compound	symmetry	case	theory	remark	result
weberite-type calcium pyroantimonate	-	iridium on the antimony site (Ir(Sb)) (site 1 of 2), substitution level 1/8	TASK	-	total magnetization of the cell 2 Bohr magnetons; maximum spin magnetic moment on a single atom 1.248 Bohr magnetons
SrBe2PAs	No. 107	neutral beryllium vacancy (V(Be)), relative to the pure elements, supercell of 25 atoms	PBEsol+D3(BJ)	doubtful: it includes the strain energy of another functional's geometry	E_f 1.94 eV
MgMnC2O6	No. 148	iron on the manganese site (Fe(Mn)), substitution level 1/4	WC	-	total magnetization of the cell 19 Bohr magnetons; maximum spin magnetic moment on a single atom 4.188 Bohr magnetons
LiOH (lithium hydroxide)	No. 129	neutral hydrogen vacancy (V(H)), relative to the pure elements, supercell of 24 atoms	r2SCAN+D4	-	E_f 3.03 eV
MnPd2Ga	No. 139	-	PBEsol+DMFT	-	largest paramagnetic-state d-shell local moment at long times 3.870 Bohr magnetons; largest instantaneous d-shell magnetic moment 3.965 Bohr magnetons
TiNbCo6	No. 225	neutral hydrogen interstitial defect (H(i)), relative to the pure elements, supercell of 32 atoms	r2SCAN	doubtful: the cells may be in different spin or electronic states, so their differences needn't come from the stated change	E_f -0.31 eV
K2HfH6	No. 189	sodium on the potassium site (Na(K)), substitution level 1/12	HSE06	-	energy of substitution 0.23 eV
Ta4W	I4/m	(100) surface, 3.6 Å film	rVV10	doubtful: it includes the strain energy of another functional's geometry	surface energy σ 2.96 J/m^2
BiTeSe4	No. 2	-	r2SCAN-L	-	mean density of states in a window of roughly ±0.2 eV centred on EF 0.582 states/eV per atom
KTiS2	R3m	(11-20) surface, 3.5 Å film	r2SCAN	doubtful: the cell's symmetry or starting geometry may have kept it from a lower structure	surface energy σ 0.28 J/m^2
V3Ru2Fe2	-	(0001)-oriented film, ≈12-Å-thick layer, indices in the ordered crystal's lattice basis	PBEsol	doubtful	calculated band-gap energy 0.00 eV
Y2HfGa2	No. 127	(100) face, 18.2-Å-thick slab	HSE06	doubtful: it includes the strain energy of another functional's geometry	surface energy σ 1.78 J/m^2
Ba2Sr4Te5S	No. 2	-	PBEsol	-	formation energy per atom -1.80 eV atom⁻¹
H2P2ZrO6	-	nitrogen on the oxygen site (N(O)) in a sheet, substitution level 1/18	PBEsol	-	energy of substitution 5.26 eV
TaRh8	No. 139	-	PET-OMat-S (machine-learned potential)	-	mean atomic volume 14.4 A^3/atom
Cu3Au-type TaIr3	-	palladium on the iridium site (Pd(Ir)), substitution level 1/24	optB88-vdW	-	mean density of states in a window of roughly ±0.4 eV centred on EF 0.395 states/eV per atom
Sc4CrCuC4	No. 8	-	SG4	doubtful: it includes the strain energy of another functional's geometry	mixing enthalpy with respect to C2/m Sc2CuC2 and C2/m Sc2CrC2 -59.56 meV/atom
TaNb4Ge3	No. 140	(100) face, 10.1-Å-thick slab	r2SCAN+D3(BJ)	-	surface energy σ 2.94 J/m^2
Ti3Nb2C4	No. 12	(001) face, 19.6-Å-thick slab	PBEsol	-	calculated band-gap energy 0.00 eV
MnFe7	No. 139	(100) face, 7.9-Å-thick slab	PBEsol	-	magnetic moment 2.12 μB/atom
In3AsS2	No. 71	-	r2SCAN+SOC	-	mean density of states in a window of roughly ±0.4 eV centred on EF 0.243 states/eV per atom
Nb4Co4SiGe3	No. 215	-	HSE06	-	theoretical density 7.997 g/cm³; average nearest-neighbor distance 2.424 Å; unit-cell edge length a 5.617 Å; mean bond length at the Ge site for 4-fold coordination 2.440 Å; mean bond length at the Si site for 4-fold coordination 2.408 Å
Sc3PtGa2Al3	P-62m	(10-10) surface, 11.5 Å film	v2-sregTM	-	calculated band-gap energy 0.00 eV
MgSn4ZnO6	No. 8	-	rVV10	-	lowest optical phonon frequency at Γ (imaginary shown as negative) 45.92 cm⁻¹